| formula | symmetry | system | method | result |
|---|---|---|---|---|
| SrAuSi (strontium gold silicide) | P-6m2 | Cd incorporated on the Au sublattice, 1 in 8 | r2SCAN | cell parameter a 4.296 angstrom; lattice parameter c 4.665 angstrom; average distance from the impurity site to the 3 nearest atoms 2.568 angstrom; change in average atomic volume 1.111 % |
| Sc3GaO6 | Cmc21 | - | r2SCAN | cell parameter a 8.285 angstrom; lattice parameter b 10.42 angstrom; lattice parameter c 5.117 angstrom |
| Al2Ti2GeO9 | C2/m | F substituting for O (site 1 of 7), 1 in 18 | HSE06 | cell parameter a 14.88 angstrom; lattice parameter b 5.675 angstrom; lattice parameter c 7.417 angstrom; average distance from the impurity site to the 3 nearest atoms 2.124 angstrom; change in average atomic volume 2.994 % |
| AgCuIn4 intermetallic | Fmmm | Co incorporated on the Cu sublattice, 1 in 4 | r2SCAN | cell parameter a 9.429 angstrom; lattice parameter b 9.367 angstrom; lattice parameter c 11.39 angstrom; average distance from the impurity site to the 10 nearest atoms 2.774 angstrom; change in average atomic volume -1.012 % |